Crystal & Space group & experiment & Theory & Result \\
\hline
CuHgSCl & Pmma & - & r2SCAN+rVV10 shifted to the HSE06 gap & RI (long-wavelength limit) 2.39; high-frequency relative permittivity 5.69; real part of the complex refractive index at 589 nm 2.61; Δn(λ → ∞) 0.281; birefringence at 589 nm 0.461; E$_{onset}$ (direct absorption, α = 1/μm) 2.27 eV \\
NaCuZr$_2$F$_{11}$ & P-1 & - & r2SCAN+U & 3d orbital population per Cu atom (occupied states) 9.1; occupied Cu 3d band centre relative to the VBM -2.47 eV; 4d orbital population per Zr atom (occupied states) 1.5; occupied Zr 4d band centre relative to the VBM -3.74 eV; 2p orbital population per F atom (occupied states) 5.6; occupied F 2p band centre relative to the VBM -2.62 eV \\
Cr2TaS6 & C2/m & - & r2SCAN+rVV10 & intraband plasma frequency 1.61 eV; RMS Fermi velocity 2.52 ×10⁵ m/s; figure of merit ρ$_{0λ}$ 50.1 ×10⁻¹⁶ Ω m²; smallest principal plasma frequency 0.46 eV; maximum plasma energy ħω_p 2.55 eV; ρ × λ (best axis) 20.7 ×10⁻¹⁶ Ω m² \\
AgSbSe$_2$ & C2/c & AgSbSe2 (Fm-3m): band gap 0.58 eV (298 K) & HSE06 hybrid DFT & calculated band gap E$_g$ 1.1 eV \\